Calculated properties

We ran vdW-DF-cx on triclinic H3F2 (space group #1) (at 3 GPa) and found that its calculated band gap is 8.91 eV.